Calculated properties

r2SCAN predicts that tetragonal AcIr2Sn2 (P4/nmm, no. 129) has a shear modulus G of 42 GPa and an E-modulus of 113 GPa.
r2SCAN predicts that orthorhombic C2SiV5 (Immm, no. 71) has a bulk modulus K of 245 GPa.
r2SCAN gives 1T-MoS2 (P-3m1) a hyperbolic window width ΔE of 0.00 eV, a chroma of 9, a lightness index L* of 67, an a* (redness/greenness) of 5, a color coordinate b* of 8 and a minimum plasma frequency over polarization directions of 2.13 eV.
TASK gives ZnBe2Se3 (Cc) a calculated band-gap energy of 3.96 eV.
r2SCAN predicts that rhombohedral K12Rb2Se7 (R-3, no. 148) has a shear modulus G of 8 GPa and an E-modulus of 21 GPa.
r2SCAN predicts that calcite-type BGaO3 has a phononic thermal conductivity κ_ph parallel to the crystallographic a axis at 300 K from the BTE at the r2SCAN level of 16.88 W/mK, a κ_L along b at 300 K (r2SCAN, phonon BTE) of 16.88 W/mK, a κ_L along c at 300 K (r2SCAN-BTE) of 17.48 W/mK, a MFP below which phonons contribute 50% of κ_lat at 300 K (r²SCAN, BTE) of 38.8 nm, a lattice contribution to the thermal conductivity at 300 K (directional average, single isotope per element, r2SCAN + BTE) of 17.42 W/mK and a fractional four-phonon contribution to the inverse lifetime of heat-carrying phonons at 300 K from Boltzmann transport theory at the r2SCAN level of 3.0 %.
r2SCAN gives the (101) surface of HfTiSb (Pnma) a surface energy per unit area of 1.52 J/m^2.
HSE06 gives thortveitite-type Sc2Ge2O7 (C2/m) a calculated minimum direct band gap of 6.40 eV.
r2SCAN gives Ag4Ga (P21/m) a volume per atom of 17.0 Å3/atom.
r2SCAN+rVV10 predicts that orthorhombic Ag2HgS4Si (Pmn21, no. 31) has a bulk modulus K of 64 GPa.
r2SCAN predicts that hexagonal Ho2Ir3Ru (P63/mmc, no. 194) has a density of 15.91 g cm⁻³, a formation energy with respect to competing phases of -17 meV atom⁻¹ and a N(E_F) of 0.74 per eV per atom.
r2SCAN predicts that Kurrol's salt (NaO3P) (P21/c, no. 14) has a bulk modulus K of 41 GPa.
r2SCAN+rVV10 gives LaInO (P4/nmm) a magnetic moment of 0.00 μB/atom.
r2SCAN gives tetragonal Mo3Si4 (I4/mmm, no. 139) a volume per atom of 13.7 Å3/atom.
r2SCAN gives Bi2GeSe4 (R3m) an electron-phonon coupling strength calculated with r2SCAN at a hole concentration of 0.05 per atom of 0.55, a r2SCAN logarithmically averaged phonon energy ħω_log at a doping of 0.05 holes per atom of 8.6 meV, a superconducting critical temperature T_c at a hole doping of 0.05 per atom (anisotropic theory, r2SCAN) of 1.6 K and a r2SCAN T_c for p-type doping of 0.05 holes per atom of 1.5 K.
phonons at Γ and the response to a field (r2SCAN+rVV10) gives trigonal MgSe5Zn4 (P3m1, no. 156) a static dielectric constant used in AMSET of 8.7 and an effective polar-optical-phonon (POP) energy of 32 meV.
r2SCAN predicts that cubic AlNTi3 (Pm-3m, no. 221) has a hyperbolic window width ΔE of 0.00 eV, a chroma of 6, a lightness index L* of 78, an a* (redness/greenness) of -6, a color coordinate b* of 1 and a minimum plasma frequency over polarization directions of 2.14 eV.
PBEsol, harmonic gives NaCl-type SeTh a PBEsol frequency of the lowest zone-center optical mode (imaginary given as negative) of 197 cm^-1, a highest zone-centre vibrational frequency in PBEsol neglecting LO–TO splitting of 197 cm^-1, a lowest phonon frequency at cell-doubling q-points (PBEsol, negative if imaginary) of 27 cm^-1, a most negative phonon frequency (PBEsol, 0 if no imaginary modes) of 0 cm^-1, a highest phonon frequency calculated with PBEsol of 200 cm^-1 and a mean vibrational frequency calculated with the PBEsol functional of 132 cm^-1.
r2SCAN+U predicts that orthorhombic CaMnO3 (Pnma, no. 62) has a MFP above which phonons contribute half of κ_L at 300 K from the Boltzmann transport equation with r²SCAN+U of 40.5 nm and a 4-phonon to total scattering rate ratio τ_4ph⁻¹/τ_tot⁻¹ for heat-carrying modes (phonon BTE, r2SCAN+U, 300 K) of 7.0 %.
r2SCAN+rVV10 gives the (100) face of orthorhombic Bi3CsSe5 (Pnma, no. 62) a VBM depth below vacuum of 4.42 eV.
PBEsol, with HSE06's band energies predicts that chalcopyrite-type LiN2P has a weighted hole mobility μ(m*_DOS/m_e)^(3/2) of 300 cm²/(V s) and a μ_h ⊥ c (tetragonal, trigonal or hexagonal) of 49 cm²/(V s).
r2SCAN+rVV10 predicts that YbPSe3 (R-3) has a volume per atom of 26.2 Å3/atom.
HSE06 predicts that rhombohedral Sc2SiTe (R-3m, no. 166) has a volume per atom of 23.0 Å3/atom.
r2SCAN predicts that cubic Mn2O7Sm2 (Fd-3m, no. 227) (remark: 4f moments left out) has a maximum atomic magnetic moment μ_max of 2.61 μB, a saturation magnetization of 0.55 T and an energy by which FM order is favored over the best competing order of 1 meV per magnetic atom.